First-principles data

formula & symmetry & theory & remark & formation energy referenced to the F-43m phases of CuSnBi and CuCdBi [meV atom⁻¹] \\
\hline
Bi4Sn3CdCu4 & P-43m & DFT-PBEsol & doubtful & 12.49 \\